{"formula": "Au(111) with adsorbed HCl and no other surface species or termination layer", "case": "associative (non-dissociative) adsorption at 0.86 nm⁻²", "xc": "r²SCAN+rVV10", "remark": "the real surface's reconstruction is left out", "minimum non-bonding separation of adsorbate H from surface Au [Å]": 2.53, "largest change in Cl-H bond length on adsorption [Å]": 0.018}